Formula, Symmetry, Method, Result
Ba11Ta6S26, P1, r2SCAN+rVV10 shifted to the HSE06 gap, n(0) 2.66; high-frequency dielectric constant 7.10; index of refraction n for 589 nm light 3.12; Δn(λ → ∞) 0.017; optical anisotropy Δn (589 nm) 0.057; direct absorption onset at α = 1 μm⁻¹ 1.69 eV
La4PdRu2, No. 43, r²SCAN, B0 49 GPa
Co2CrW, No. 123, r²SCAN, calculated E_gap 0.00 eV
C8H24Br2N4, No. 14, r2SCAN+rVV10 shifted to the HSE06 gap, n(0) 1.64; high-frequency dielectric constant 2.69; index of refraction n for 589 nm light 1.66; Δn(λ → ∞) 0.012; optical anisotropy Δn (589 nm) 0.013; Abbe no. 51